Computed values

We ran r2SCAN+SOC on a neutral Ga-on-C antisite (Ga_{C}) in niobium gallium carbide Nb₄GaC₂ (space group R3̄m, #166) (28-atom simulation cell) and found that its density of states within about 0.4 eV of the Fermi energy is 0.460 states/eV per atom.